At the PBEsol ΔSCF on r²SCAN+rVV10 geometries level, a surface Zn atom (bonded to 4 O; 1.3 Å below the adsorbate-free surface's top heavy atom; one of 2 alike) beside intact adsorbed SiH2Cl2 on hydroxylated wurtzite ZnO(0001), with 5.6 bridging OH per nm² (coverage 0.92 per nm²) (remark: its lab check passed, but had no case like this; the slab has an unscreened polarization field; the slab's own field lowers the top's lines by roughly 0.2 eV against the substrate's; its calibration, in a metal, may not carry over; at best metastable, as a reacted form is lower; a bond of the surface opens) shows a binding energy E_b of the zinc 2p3/2 level with respect to the vacuum level of the surface without adsorbates (calibrated to one measured line) of 1024.39 eV.